Simulation summary

| formula | symmetry | case | functional | result |
|---|---|---|---|---|
| Au2GaAlO4 | P-3m1 | - | SevenNet-l3i5 (machine-learned potential) | lowest optical phonon frequency at Γ (imaginary shown as negative) 53.61 cm⁻¹ |
| VMnAlC | P-3m1 | P3m1 order with 0% unlike pairs | GGA-PBE | DOS near EF (about ±0.4 eV) 0.569 states/eV per atom; spin polarisation of the electronic states near the Fermi level -8.93 %; largest local spin magnetic moment μ_spin 2.200 μB; energy relative to the ordered P-6m2 structure -19.00 meV/atom |